Computed values

an adsorbed Ru monomer on a pseudomorphic W double layer on Mo(110) was studied in transition-state theory on PBEsol with r2SCAN+rVV10's prefactor (remark: not checked against measurements; the added element's arrangement is assumed), where its rate per path of hopping in the easiest direction (25 °C) equals 0.0021 s⁻¹, its rate per path of hopping in the easiest direction (100 °C) equals 2.1 s⁻¹, its rate per path of hopping in the easiest direction (250 °C) equals 5500 s⁻¹ and its rate per path of hopping in the easiest direction (400 °C) equals 440000 s⁻¹. a single Au adatom on Cu(111) was studied in transition-state theory on PBEsol with r2SCAN+rVV10's prefactor (remark: the same calculation in r2SCAN+rVV10 missed its lab check on barriers; only a scale, as the barrier is under 3 kT), where its rate per path of hopping in the easiest direction (25 °C) equals 1e+11 s⁻¹, its rate per path of hopping in the easiest direction (100 °C) equals 1.6e+11 s⁻¹, its rate per path of hopping in the easiest direction (250 °C) equals 2.9e+11 s⁻¹ and its rate per path of hopping in the easiest direction (400 °C) equals 3.9e+11 s⁻¹. Within transition-state theory on PBEsol with r2SCAN+rVV10's prefactor, a single Cu adatom on Ru(0001) with Ni in a quarter of its top layer (remark: not checked against measurements; the added element's arrangement is assumed) is found to have a rate per path of hopping in the easiest direction (25 °C) of 6.4e+09 s⁻¹, a rate per path of hopping in the easiest direction (100 °C) of 2e+10 s⁻¹ and a rate per path of hopping in the easiest direction (250 °C) of 7.7e+10 s⁻¹. a single Ru adatom on Ir(111) under 1.5% of biaxial compression was studied in transition-state theory on r2SCAN+rVV10 (remark: not checked against measurements), where its rate per path of hopping in the easiest direction (25 °C) equals 6e+08 s⁻¹, its rate per path of hopping in the easiest direction (100 °C) equals 3.1e+09 s⁻¹, its rate per path of hopping in the easiest direction (250 °C) equals 2e+10 s⁻¹ and its rate per path of hopping in the easiest direction (400 °C) equals 5.7e+10 s⁻¹.